Simulation summary

compound  symmetry  case  theory  remark  isotropic part of the ²⁹Si hyperfine tensor [MHz]  anisotropic ²⁹Si hyperfine constant b (A∥ = a + 2b) [MHz]
4H-silicon carbide  P6₃mc  Oᵢ–B_C complex, 4H polytype, charge 0, spin 1/2, on the hexagonal site of C, about Cs symmetry, nucleus: Si with 4 C at 1.88 to 1.89 Å, 4.66 Å from the atom with the most spin  PBEsol on HSE06 geometries  this charge is never the stable one; the isotropic part lacks core polarization  -34.3  -4.95
silicon  -  point defect Ptᵢ, charge +1, spin 1/2, about C2h symmetry, nucleus: Si with 4 Si at 2.32 to 2.36 Å, 2.32 Å from the atom with the most spin, mean of 2 alike  DD-PBE0 on HSE06 geometries  probably depends on the cell's size; the isotropic part lacks core polarization  3.38  -0.79
sinoite (disilicon dinitride oxide)  -  Hᵢ–v_N complex, charge -1, spin 1/2, about C1 symmetry, nucleus: Si with 1 O at 1.65 Å, 2 N at 1.75 to 1.77 Å and 1 Si at 2.52 Å, 3.11 Å from the atom with the most spin  PBEsol on HSE06 geometries  this charge is never the stable one; the isotropic part lacks core polarization  -359  -17.0
alpha-quartz silica  P3₂21  Hᵢ–Fᵢ complex, charge +1, spin 1/2, about C1 symmetry, nucleus: Si with 4 O at 1.60 to 1.81 Å and 1 F at 1.63 Å, 1.81 Å from the atom with the most spin  DD-PBE0 on HSE06 geometries  HSE06, which gave the structure, may spread the hole too far; the isotropic part lacks core polarization  22.4  -0.98
beta-silicon nitride  P6₃/m  point defect v_N, charge +2, spin 1/2, on the N site with 3 Si at a mean 1.73 Å, about Cs symmetry, nucleus: Si with 4 N at 1.72 to 1.76 Å, 2.96 Å from the atom with the most spin, mean of 4 alike  DD-PBE0 on HSE06 geometries  this charge is never the stable one; the isotropic part lacks core polarization  -5.38  -0.36
hafnon (hafnium silicate)  -  point defect N_O, charge +2, spin 1/2, about C1 symmetry, nucleus: Si with 3 O at 1.59 to 1.60 Å and 1 N at 1.84 Å, 1.84 Å from the atom with the most spin  HSE06  a lower, rearranged state exists; the isotropic part lacks core polarization  22.3  0.14
zinc-blende Si₀.₅Ge₀.₅  -  point defect Cᵢ, an ordered alloy, charge +1, spin 1/2, about C2v symmetry, nucleus: Si with 4 Ge at 2.38 to 2.40 Å, 5.39 Å from the atom with the most spin, mean of 4 alike  HSE06  sensitive to the k-mesh; rough, as it's sensitive to the k-mesh; the isotropic part lacks core polarization  -8.67  -1.68